Al2O3/In0.5Ga0.5As(001) stack (As-terminated substrate), As atom (bonded to 1 Ga at 2.45 Å, 1 Al at 2.59 Å and 1 In at 2.67 Å; 2.3 Å from the defect's centre; 0.8 Å into the In0.5Ga0.5As from the interface) at an As dangling bond (backed by one Al, one Ga and one In) with added OH (charge -2; 0.1 Å into the In0.5Ga0.5As from the interface) in a stack
functional: HSE06
remark: one small model of the interface; the alloy is an ordered stand-in; the passivant doesn't stay bonded at the defect; the defect has rebonded away from its first site
As IAO charge (ground state): -0.34 e

Al0.25Ga0.75As grown pseudomorphically on GaAs(001), As atom (bonded to 3 Ga at 2.43 to 2.44 Å and 1 Al at 2.44 Å; 2.8 Å from the defect's centre; 5.0 Å into the Al0.25Ga0.75As from the interface) at interstitial H (charge -1; 4.8 Å into the Al0.25Ga0.75As from the interface) in a stack
functional: HSE06
remark: one small model of the interface; the alloy is an ordered stand-in
As IAO charge (ground state): -0.15 e